Simulation summary

Task: estimate the r²SCAN, with the LDA for the positron result for MoIr2 in Pnma (vacancy: Ir1) (remark: may be too large).
Answer: share of the positron within 2 Å of the missing Ir1 92 %